formula  system  theory  interatomic distance between bonded Hf and O atoms [Å]  length of the shortest hafnium–carbon bond [Å]  longest Hf–C bond [Å]  height above the topmost non-hydrogen atom of the adsorbate-free surface [Å]
SiO2(101) (α-cristobalite, single SiOH: 4.9 nm⁻²)  Hf atom (in a molecule with no bond to the surface; bonded to O and 11 C) of intact adsorbed Hf(MeCp)2Me(OMe), at a coverage of 0.61/nm²  r²SCAN+rVV10  2.01  2.25  2.59  2.9